First-principles data

Calculations on lithium incorporated on the magnesium sublattice (site 2 of 2) in Mg2O6ScW (R3) (substituted fraction x = 1/8) with HSE06 hybrid DFT (remark: doubtful: it includes the strain energy of another functional's geometry) yield a substitution energy of -0.6 eV. Calculations on hafnium incorporated on the niobium sublattice (next to 7 Mo and 1 Nb) in Mo7Nb9 (Pm-3m) (substituted fraction x = 1/18) with DFT (PBEsol) yield a substitution energy of 0.3 eV. Calculations on iodine incorporated on the sulfur sublattice (site 1 of 2) in a sheet of Pt3S4SeTe (substituted fraction x = 1/16) with DFT (PBEsol) yield a substitution energy of 0.7 eV. Calculations on gallium incorporated on the cobalt sublattice in melilite-type CoGe2O7Sr2 (substituted fraction x = 1/4) with r2SCAN meta-GGA yield a substitution energy of -0.4 eV. Calculations on antimony incorporated on the cadmium sublattice in hexagonal cadmium selenide (substituted fraction x = 1/18) with r²SCAN+D3(BJ)-ATM (remark: doubtful: it includes the strain energy of another functional's geometry) yield a substitution energy of 2.9 eV. With r2SCAN meta-GGA, we obtain for lithium incorporated on the silver sublattice (next to 8 Ag and 4 Ga) in Ag6AlGa (P4/mmm) (substituted fraction x = 1/24) a substitution energy of -0.7 eV. With r²SCAN+D3(BJ), we obtain for scandium incorporated on the hafnium sublattice in HfPdSi (Pnma) (substituted fraction x = 1/8) a substitution energy of -0.1 eV. Calculations on Se substituting for P (next to 1 Al and 3 Ga) in Ga2AlBP4 (P3m1) (1 in 16) with r²SCAN+rVV10 yield a substitution energy of 0.8 eV. Calculations on silver incorporated on the magnesium sublattice in Al3Ca2MgPt4 (P-4m2) (substituted fraction x = 1/4) with vdW-DF2 (remark: doubtful: it includes the strain energy of another functional's geometry) yield a substitution energy of 1.3 eV. Calculations on Ti substituting for Cr in Cr2B (I4/mcm) (1 in 16) with PET-OMat-S (machine-learned potential) yield a substitution energy of -0.1 eV. With HSE06 hybrid DFT, we obtain for iron incorporated on the iridium sublattice in Ir3Sn7 (Im-3m) (substituted fraction x = 1/12) a substitution energy of 2.7 eV. Calculations on bismuth incorporated on the tin sublattice (site 2 of 5) in Ge8SiSn5 (Cm) (substituted fraction x = 1/15) with DFT (PBEsol) (remark: doubtful) yield a substitution energy of 0.8 eV. Calculations on Al substituting for Zn (8-fold site) in Sc5CoZn4 (P4/mmm) (1 in 16) with DFT (PBEsol) yield a substitution energy of -0.1 eV. With N12, we obtain for indium incorporated on the silicon sublattice (5-fold site) in CuLa2Pt4Si3 (C222) (substituted fraction x = 1/9) (remark: doubtful: it includes the strain energy of another functional's geometry) a substitution energy of 1.2 eV. Calculations on a substitutional cobalt impurity in gray antimony (Sb) (substituted fraction x = 1/32) with DFT (PBEsol) (remark: doubtful) yield a substitution energy of 1.2 eV. Calculations on lead incorporated on the niobium sublattice (site 1 of 2) in triclinic niobium trisulfide (substituted fraction x = 1/8) with r²SCAN+rVV10 yield a substitution energy of 3.6 eV. Calculations on Gd substituting for Ti in Ruddlesden-Popper Sr2TiO4 (I4/mmm) (1 in 5) with PET-OMat-S (machine-learned potential) yield a substitution energy of 2.8 eV. With DFT (PBEsol), we obtain for Pt substituting for Co in Heusler TiCo2Al (Fm-3m) (1 in 16) a substitution energy of -0.5 eV. With r2SCAN meta-GGA, we obtain for germanium incorporated on the phosphorus sublattice (site 1 of 7) in AlAsGa7P7 (Cm) (substituted fraction x = 1/14) a substitution energy of 1.7 eV. Calculations on As substituting for Si in Pd2Si (Fm-3m) (1 in 8) with PET-OMat-S (machine-learned potential) yield a substitution energy of 1.2 eV. Calculations on gallium incorporated on the cadmium sublattice in CdHgS2 (I-42d) (substituted fraction x = 1/8) with HSE06 hybrid DFT (remark: doubtful: it includes the strain energy of another functional's geometry) yield a substitution energy of 0.5 eV. With HSE06 hybrid DFT, we obtain for zinc incorporated on the aluminum sublattice in Al2COSc6 (Fm-3m) (substituted fraction x = 1/8) a substitution energy of 0.3 eV. Calculations on Ag substituting for Pb (8-fold site) in PbZrO3 (Pbam) (1 in 8) with r2SCAN meta-GGA yield a substitution energy of 3.2 eV. With PET-OMAD-S (machine-learned potential), we obtain for In substituting for Al in CaAuAl2 (Cmcm) (1 in 16) a substitution energy of 0.1 eV.